orthorhombic In4GaP4As in Imm2, #44 by DFT-PBEsol => volume 25 Å³ per atom
orthorhombic In4NSb3 in Pmm2, #25 by DFT-r2SCAN => density 5.985 g/cm³, mean distance to the nearest neighbour 2.505 Å, lattice constant a 4.335 Å, lattice constant b 8.859 Å, lattice constant c 6.058 Å, mean distance from the Sb site to its 4 nearest neighbours 2.820 Å
trigonal ZnGa2GeO6 in P-3m1, #164 by BEEF-vdW => theoretical band gap 0.0 eV
tetragonal Ba3ZnN2O in P4/mmm, #123 by DFT-PBEsol => volume 22 Å³ per atom
monoclinic Ta3NbAs2P2 in Cm, #8 by PET-MAD-S 1.6 (machine-learned potential) => volume 17 Å³ per atom
trigonal Ta4W2Ru3 in P-3m1, #164 by rev-vdW-DF2 (remark: doubtful: it includes the strain energy of another functional's geometry) => formation energy -0.1 eV per atom
trigonal Ti3S2Se4 in P-3m1, #164 by rVV10 => volume 22 Å³ per atom
Ti2RuCu in Fm-3m by DFT-HSE06 => elastic constant C44 79.90 GPa, Poisson's ratio (Hill average) 0.363
AgAuIn2S4 in I-4 by DFT-r2SCAN (remark: doubtful: the gap is so narrow that the bands may be inverted) => mean electron effective mass 0.06 electron masses
rhombohedral ordered Mg0.5Zn0.5Se in R3m, #160 by AFQMC => cohesive energy 3.222 eV/atom
tetragonal ordered Rb0.5K1.5Po in P-4m2, #115 by DFT-HSE06 (remark: doubtful: it includes the strain energy of another functional's geometry) => energy of mixing from K2Po and Rb2Po in the Fm-3m structure 3.825 meV/atom
PtTe2 in I4/mmm by r2SCAN+SOC => density of states within about 0.2 eV of the Fermi level 0.652 states/eV per atom
cubic Cs3TeO4H in P-43m, #215 by MACE-MPA-0 (machine-learned potential) => bulk modulus 18 GPa
RbKAuAs in P21/m by DFT-r2SCAN (remark: doubtful) => mean electronic relative permittivity 6.219, long-wavelength refractive index (mean over directions) 2.494
infinite-layer BaCuO2 by DFT-PBEsol => volume 15 Å³ per atom
Mg3Zn3S2Te3Se in Cm by DFT-r2SCAN => static dielectric constant 9